According to PET-MAD-S 1.6+D3(BJ) (machine-learned potential), MgBr2 (R-3m) has a frequency of the lowest Γ-point optical mode (negative values denote imaginary frequencies) of 95.85 cm^-1. According to hybrid DFT (HSE06), Co2AlGe2 (P-3m1) has a frequency of the lowest Γ-point optical mode (negative values denote imaginary frequencies) of 157.9 cm^-1.